With HSE06, we obtain for ordered CdS0.2Te0.8 in R3m, #160 a calculated bandgap of 1.1 eV.

Calculations on ordered In0.25Ga0.75As0.25Sb0.75 in Cm, #8 (at a pressure of 6 GPa) with TASK yield a calculated bandgap of 0.0 eV.

Calculations on the strontium scandium indium oxide Sr2ScIn3O8 in Cm, #8 with HSE06 yield a calculated bandgap of 3.7 eV.

With HSE06@PBE, we obtain for SiSe2 (silicon(IV) selenide) in I-42d, #122 a calculated bandgap of 3.2 eV. Experiment gives SiSe2 (phase not stated) a band gap of 2.4 eV.

With PBEsol, we obtain for ordered Hg0.5Cd0.5S0.5Te0.5 in R3m, #160 (keeping the HgZnSTe lattice) a calculated bandgap of 0.0 eV.

Calculations on Pt5Au intermetallic in P2/m, #10 with optB88-vdW yield a calculated bandgap of 0.0 eV.

Calculations on ordered Mg0.5Zn0.5Te in P-4m2, #115 (SL with (m, n) = (2, 2)) with PBEsol yield a calculated bandgap of 1.6 eV.

With DD-RSH-CAM, we obtain for the strontium lead sulfide Sr3PbS4 in P4/mmm, #123 a calculated bandgap of 2.3 eV.